Calculated properties

r2SCAN+rVV10 run on clean AlN(101̄0) surface, C atom (bonded to O and Co, and to N of the surface) of intact adsorbed CoCp(CO)2, coverage 1.08 × 10¹⁴ cm⁻² finished: internuclear distance of the carbon-oxygen bond = 1.30 Å, internuclear distance of the carbon-cobalt bond = 1.90 Å, C–N bond length to the surface = 1.37 Å, vertical position with respect to the top non-H surface atom prior to adsorption = 1.3 Å
r2SCAN run on 4H-SiC, defect pair of interstitial oxygen and a native carbon interstitial, 4H host, C1-symmetric defect of net charge -2 finished: bond length r(C–O) in the defect centre = 1.431 Å, total spin magnetic moment = 0 μB
r2SCAN+rVV10 run on aminated m-HfO₂(001) with 3.8 bridging NH₂/nm² and 3.8 bridging OH/nm², C atom (in C6O6W; bonded to O and W, and to N of the surface) of reacted W(CO)6 (turned into C6H2NO6W (with NH2 from the slab, on Hf)), coverage 0.95 × 10¹⁴ cm⁻² (remark: the surface is metastable, as it has a lower form; other products may be lower) finished: internuclear distance of the carbon-oxygen bond = 1.31 Å, internuclear distance of the carbon-tungsten bond = 2.25 Å, C–N bond length to the surface = 1.33 Å, vertical position with respect to the top non-H surface atom prior to adsorption = 1.2 Å
r2SCAN+rVV10 run on pristine (1̄11) facet of m-ZrO₂, C atom (in C12H10Co2O6; bonded to O and Co; one of 5 alike) of reacted dicobalt hexacarbonyl tert-butylacetylene (rearranged), coverage 0.75 × 10¹⁴ cm⁻² (remark: other products may be lower) finished: internuclear distance of the carbon-oxygen bond = 1.14 Å, internuclear distance of the carbon-cobalt bond = 1.77 Å, vertical position with respect to the top non-H surface atom prior to adsorption = 4.5 Å